compound	system	theory	remark	shortest distance from the molecule's H to an inhibitor's N [Å]	height of the precursor's Ru above the undisturbed layer's top heavy atom [Å]	net Bader charge of the adsorbed molecule [e]
a-SiO2 slab with 4.1 surface OH per nm²	tricarbonyl(trimethylenemethane)ruthenium adsorbed on a full inhibitor layer of benzotriazole (bound by benzotriazole + OH* → C6H4N3* + H2O; 2.1 per nm²), 1.45 nm² cell	r²SCAN+rVV10	one patch of a glass that a learned potential made; the slab has a lower form	2.51	-0.3	-0.02